Simulation summary

- O2Sc6TiZr (space group Cm): WC (remark: doubtful: it includes the strain energy of another functional's geometry) E_form -1.26 eV/atom
- W6InSn (space group Pm-3): SevenNet-l3i5 (machine-learned potential) E_form 0.36 eV/atom